With rev-vdW-DF2, we obtain for an ordered monolayer of the phosphonic acid C18H39O3P (R-PO(OH)2 → RPO3H* + ½ H2, R = octadecyl) on Ag(111) (clean surface) (2-molecule cell, 3.97 molecules/nm²) (remark: this kind of calculation missed its lab check; such changes were mostly too negative) a work function difference (coated minus uncoated) of -0.61 eV.

With r2SCAN, we obtain for layered hexagonal (held flat) AlN with B on 8.33% of the cation sites (clamped to the wurtzite phase's (0001) plane at -2% biaxial strain, one quasi-random Al44B4N48 cell) (remark: not checked against measurements) a cell parameter a of 3.003 Å and a c-axis lattice constant of 4.854 Å.

With r2SCAN+rVV10 with HSE06 band edges + a hydrogenic model with r2SCAN's band mass, we obtain for aluminum at an interstitial site in molybdenite (molybdenum(IV) sulfide) in P6_3/mmc, no. 194 (growth conditions chosen to minimise the dopant's formation energy, Al chemical potential -1.21 eV referenced to the element) (remark: a lower state may be missing; not checked against measurements) a ΔE_f(q = 0) with the Fermi energy at the VBM of 3.08 eV.

With r2SCAN, we obtain for a lithium-for-aluminum substitution in corundum (aluminium oxide) (most favourable atomic arrangement for each defect charge) (remark: not checked against measurements) a relaxation volume of the defect with charge 0 of 3.8 Å³, a strain derivative of the formation energy in charge state 0 under tensile biaxial strain in the (001) plane of -153 meV/%, a strain derivative of the defect formation energy for uniaxial stress along [100] (tensile strain positive), charge state 0, minimum over defect orientations of -86 meV/% and a dE_f/dε for uniaxial stress ∥ [100] (ε > 0 in tension, q = 0, max. over orientations) of -13 meV/%.

Calculations on a free-standing (100) film of 16 cation layers cut from tetragonal (P42/nmc) HfO2 (indexed on a 3.6 × 3.6 × 5.2 Å cell, bare) with r2SCAN+rVV10 (remark: the same calculation in HSE06 missed its lab check; the k-mesh can miss a band edge) yield a bulk-referenced ionization potential (average of the two surfaces) of 6.20 eV.

Calculations on the precursor complex for the gas-phase reaction between MoOF4 and B(OH)(OSiH3)2 giving Mo(OB(OSiH3)2)(OH)F4 (singlet; second reactant: a molecular model of boron's hydroxyl; surface modeled: silica) with r2SCAN-D4//ωB97X-D3(BJ) (remark: not checked against measurements) yield an enthalpy relative to the separated reactants at 298 K of -56.5 kJ mol⁻¹.

With r2SCAN on r2SCAN+rVV10 geometries, we obtain for the reaction Si-CH3 + HBr → Si-Br + CH4 of one molecule with one Si-CH3 bond in OSG (SiCOH) with two methyl groups per three Si atoms (modeled as Si27C18O45H54) (one bond chosen as representative, 1.85 Å long, coordination 3 O + 1 C at the attacked Si and 3 H + 1 Si at the leaving C, angles to the bond at that C 108°, 112°, 113°) (remark: barely checked against measurements; the glass is a bond-switching model; probably about 0.2 eV too low, to judge by coupled cluster on molecules; a higher saddle may lie on the way) a barrier height ΔE‡ relative to the infinitely separated molecule and glass of 1.70 eV and an E_TS − E(lowest state of the molecule beside the bond) of 1.78 eV.

With harmonic transition-state theory on r2SCAN+rVV10//rev-vdW-DF2, we obtain for the reaction Ru(C2H5)Cp(CO)2* + O* → Ru(C2H5)(CO)2* + cyclo[CH(O)CHCHCHCH]* on Ru(0001) (remark: the same calculation in rev-vdW-DF2 missed its lab check on barriers; only an estimate, as no saddle converged) a 200 °C forward rate constant per site at unit coverages, log10(k/s⁻¹) of -6.0, a 300 °C forward rate constant per site at unit coverages, log10(k/s⁻¹) of -2.4, a 400 °C forward rate constant per site at unit coverages, log10(k/s⁻¹) of 0.1 and a log10 of the reverse reaction rate per site in s⁻¹ at unit coverages and 300 °C of -1.2.

With r2SCAN+rVV10, we obtain for adsorbed WF6 on clean GaAs(110) (coverage 0.74 × 10¹⁴ cm⁻², molecular state) an E_def,surf of 0.28 eV, a ΔE_def of the adsorbate of 1.42 eV, an interaction energy of adsorbate and substrate frozen in their adsorbed geometries of -2.28 eV and a non-local dispersion part of the adsorption energy of -0.36 eV.

With r2SCAN+rVV10, we obtain for the reaction Si-N + H2O → Si-OH + H-N of one molecule with one Si-N bond in amorphous silicon nitride with 20 at.% incorporated H (SiN:H, simulated as Si44N62H26) (transition state for attack at the Si of one SiN4 unit, on a typical 1.71 Å bond whose leaving N is shared by 3 Si at 111° and 131° to it) (remark: the glass is a bond-switching model; other bonds change too; the attacked bond doesn't fully break) an attacked-Si Bader charge of 3.07 e, a leaving N Bader charge of -2.20 e, a Bader effective charge of the O atom originating from the molecule of -1.42 e and a Bader charge of the transferred hydrogen of 0.54 e.

Calculations on the reaction HfCp2Cl2 → Hf(C5H5)2Cl* + Cl* (HfCp2Cl2 = dichlorobis(cyclopentadienyl)hafnium) on hydroxylated (-111) surface of monoclinic ZrO2, with 4.5 bridging OH groups per nm² (supercell area of 1.33 nm²) with ωB97M-V//r2SCAN+rVV10 (remark: r2SCAN+rVV10 missed its lab check on barriers; includes a rearrangement of the surface) yield an activation barrier from the adsorbed state of 0.05 eV.

Calculations on an isolated pair of neutral Kr and Tc atoms (lowest electronic state found, head-on collision, by centre-of-mass energy) with scalar-relativistic PBE0 (remark: not checked against measurements) yield a turning-point distance for a collision energy of 1000 eV of 0.643 Å and a turning-point distance for a collision energy of 3000 eV of 0.4621 Å.